DFT results

HgF2 [Fm-3m], ion: F, by: vacancy, directions: 1; r²SCAN (on a learned potential's structures, which DFT didn't relax again where its forces were small, with any size correction from that potential's own relaxations); F migration energy E<sub>m</sub> (vacancy mechanism): 0.17 eV